V2MoCr [No. 123], (110) surface plane, 6.3 Å thick film by DFT (PBEsol) => work function Φ 4.8 eV
AgCrTe2 [No. 166], (10-10) surface plane, 3.4 Å thick film by WC => work function Φ 5.0 eV
NiAl2 [No. 139], (100) surface plane, 8.0 Å thick film by DFT (PBEsol) => work function Φ 4.7 eV
MgScGa [P-62m], (10-10) surface, 6.0 Å film by r²SCAN+D3(BJ)-ATM => work function Φ 3.2 eV
LaIr2Al2, (100)-oriented film, ~8 Å thick, indexed on the ordered crystal's axes by HSE06 hybrid DFT => work function Φ 4.0 eV
tin monoxide, N(O) center in a sheet, with 5.56% nitrogen by DFT-LDA => work function Φ 5.3 eV
TiV5 [No. 12], (110) surface plane, 3.6 Å thick film by r²SCAN+rVV10 => work function Φ 4.1 eV
AuCu8 [No. 139], (110) surface plane, 10.9 Å thick film by HSE06 hybrid DFT => work function Φ 4.3 eV
Pd8AgZn2, (010)-oriented film, ~10 Å thick, indexed on the ordered crystal's axes by DFT (PBEsol) => work function Φ 5.0 eV
HfNbMn2 [No. 123], (110) surface plane, 8.7 Å thick film by HSE06 hybrid DFT (remark: doubtful) => work function Φ 4.3 eV
rock-salt plutonium monobismuthide, (110) surface plane, 13.4 Å thick film by DFT-LDA (remark: not the ground state) => work function Φ 4.0 eV
Y3RhGa3Sn2 [No. 189], (10-10) surface plane, 6.2 Å thick film by HSE06 hybrid DFT => work function Φ 3.7 eV
Pd3Te2 [No. 63], (110) surface plane, 3.7 Å thick film by HSE06 hybrid DFT => work function Φ 4.8 eV
Sn5As4P [I4/mmm], (100) surface, 6.0 Å film by r2SCAN meta-GGA (remark: doubtful: the cell's symmetry or starting geometry may have kept it from a lower structure) => work function Φ 4.8 eV
CaZnSi [No. 194], (11-20) surface plane, 4.2 Å thick film by DFT (PBEsol) => work function Φ 3.3 eV
Ca3Au4Ge2 [No. 12], (110) surface plane, 8.2 Å thick film by r²SCAN+SOC => work function Φ 3.5 eV
Ir3Rh [No. 139], (100) surface plane, 5.7 Å thick film by BLYP => work function Φ 4.8 eV
PdCu8, (100)-oriented film, thickness ≈ 12 Å, indexed as {110} in the underlying cubic cell, Zn substituted for the outermost Cu by HSE06 hybrid DFT => work function Φ 3.9 eV
Y2Pt6Al, (001)-oriented film, approximately 12 Å thick, indexed in the ordered unit cell, with Au on the outermost Pt sites by r2SCAN meta-GGA => work function Φ 4.6 eV
TaPd3 [No. 59], (100) surface plane, 6.8 Å thick film by HISS => work function Φ 4.8 eV
Fe3PtNi2, (110)-oriented film, approximately 7 Å thick, indexed in the ordered unit cell, with W on the outermost Fe sites by HSE06 hybrid DFT (remark: doubtful) => work function Φ 4.7 eV
Sc2Ag2C [No. 166], (11-20) surface plane, 9.7 Å thick film by HSE06 hybrid DFT => work function Φ 2.9 eV
cobalt diselenide [No. 227], (001) surface plane, 7.2 Å thick film by r2SCAN meta-GGA => work function Φ 5.2 eV
LaPdAuGe2 [No. 129], (100) surface plane, 8.8 Å thick film by BLYP => work function Φ 3.7 eV
Sc3Ru2IrAl3 [No. 189], (10-10) surface plane, 17.6 Å thick film by rev-vdW-DF2 => work function Φ 3.5 eV
SnAs, (10-10) film, about 10 Å thick by r2SCAN meta-GGA => work function Φ 4.9 eV
HfCoAl [No. 189], (10-10) surface plane, 17.7 Å thick film by DFT (PBEsol) => work function Φ 4.1 eV
LiScAuAl [F-43m], (110) surface, 6.8 Å film by TASK => work function Φ 2.8 eV
Ti2WCu4Al [P21/m], (100) surface, 11.6 Å film by HSE06 hybrid DFT => work function Φ 3.3 eV
TaMo6 [R-3], (11-20) surface, 5.9 Å film by r2SCAN meta-GGA => work function Φ 4.2 eV
Ca2LaAu2, (101)-oriented film, approximately 8 Å thick, indexed in the ordered unit cell, with Sr on the outermost Ca sites by HSE12s (remark: doubtful: this k-mesh is coarse for a metal) => work function Φ 2.8 eV
IrBiP [No. 14], (110) surface plane, 8.6 Å thick film by vdW-DF3-opt1 => work function Φ 4.4 eV